Meep, on r²SCAN run on Ru5Ir4 (I4/mmm) finished: wire-grid extinction ratio at 365 nm = 35.4 dB, wire-grid transmittance at 365 nm = 75 %
Meep, on r²SCAN run on Sc3ZrO (P4/mmm) finished: wire-grid extinction ratio at 365 nm = 21.5 dB, wire-grid transmittance at 365 nm = 64 %
Meep, on r²SCAN run on hexagonal Pt₃Sr₇ (P6₃mc) finished: wire-grid extinction ratio at 365 nm = 14.6 dB, wire-grid transmittance at 365 nm = 63 %
Meep, on r²SCAN run on tetragonal AlSnV₆ (P4/mmm) finished: wire-grid extinction ratio at 365 nm = 34.7 dB, wire-grid transmittance at 365 nm = 66 %